Calculated properties

Task: estimate the DFT (PBEsol) result for ZrWTe8 (P422) (+1.6% uniaxial strain along [110]).
Answer: mean transverse strain -0.325 %

Q: What does r²SCAN+rVV10 give for ordered InP0.75As0.25 (P3m1) (remark: doubtful: it includes the strain energy of another functional's geometry)?
A: The formation energy is -0.3 eV per atom.

Task: estimate the DFT (PBEsol) result for Ni6FeMn (P4/mmm).
Answer: volume 11 Å³ per atom

Task: estimate the PET-OMat-S (machine-learned potential) result for AlIn6Sb7 (R3) (-3.6% biaxial strain in the (0001) plane, other dimensions held).
Answer: energy relative to the unstrained cell 29.22 meV/atom and mean in-plane stress, positive in tension -3.957 GPa

Task: estimate the GLLB-SC result for SnTiSr2O6 (I4/m) (+1% biaxial strain in the (001) plane) (remark: doubtful).
Answer: hole mass (harmonic mean over directions) 1.732 m_e

Q: What does DFT (PBE) give for Al7Ag (R-3m)?
A: The density is 3.703 g/cm³, the mean distance to the nearest neighbour is 2.832 Å, the lattice constant a is 2.897 Å, the lattice constant c is 54.94 Å and the mean distance from the Ag site to its 12 nearest neighbours is 2.865 Å.

Task: estimate the HSE06@PBE result for HfO2 (Pca21) (+1% uniaxial strain along [100]).
Answer: theoretical smallest direct gap 6.506 eV
In experiments on unstrained HfO2 (phase not stated), the smallest direct gap is 5.9 eV.

Q: What does DFT-LDA give for ordered In0.75Ga0.25Se (P3m1) (+0.5% uniaxial strain along [0001])?
A: The theoretical smallest direct gap is 0.282 eV.

Q: What does AM05 give for AuCoMg (Amm2) (at 5 GPa)?
A: The net magnetic moment is 0.5 μB per atom.

Q: What does SevenNet-0 (machine-learned potential) give for Bi4PO4I (C2/m)?
A: The lowest optical phonon at the zone centre (negative if imaginary) is -43.97 cm⁻¹.

Task: estimate the PET-OMAD-S (machine-learned potential) result for AlGa3SbP3 (R3m).
Answer: bulk modulus 70 GPa

Q: What does SevenNet-l3i5+D3(BJ) (machine-learned potential) give for ordered In0.25Al0.75As (Cm) (+1% uniaxial strain along [001])?
A: The volume is 24 Å³ per atom.

Q: What does DFT (PBEsol) give for Ge2CO6 (C2)?
A: The formation energy is -1.5 eV per atom.

Task: estimate the PET-MAD-S 1.6 (machine-learned potential) result for HgK2As (P63/mmc) (+2% biaxial strain in the (10-10) plane, other dimensions held).
Answer: energy relative to the unstrained cell 2.999 meV/atom and mean in-plane stress, positive in tension 0.708 GPa

Q: What does AM05 give for Pd3PtSi4 (Pm) (+3.6% biaxial strain in the (010) plane, other dimensions held)?
A: The density of states within about 0.2 eV of the Fermi level is 0.291 states/eV per atom.

Task: estimate the DFT (PBE) result for Ga2TiO5 (C2/c) (+0.8% uniaxial strain along [010]).
Answer: energy relative to the unstrained cell 0.416 meV/atom and uniaxial stress, positive in tension 1.715 GPa